{"formula": "(-111)-oriented monoclinic ZrO2 after surface hydroxylation (4.5 × 10¹⁴ OH/cm² in bridging sites)", "case": "surface Zr atom (bonded to 6 O, and to N of the adsorbate; 1.1 Å below the adsorbate-free surface's top heavy atom) beside intact adsorbed Hf(NMe2)4, adsorbate coverage of 0.75 per nm²", "xc": "r2SCAN ΔSCF on r2SCAN+rVV10 geometries", "remark": "its lab check passed, but had no case like this; a bond of the surface opens; less sure for a transition metal in a compound", "XPS chemical shift of Zr 3d5/2 from the substrate component [eV]": 0.23, "Zr 3d5/2 core-level shift excluding final-state screening, relative to the same line of the substrate [eV]": 0.32, "core-hole screening contribution to the Zr 3d5/2 BE shift relative to the substrate signal [eV]": -0.09}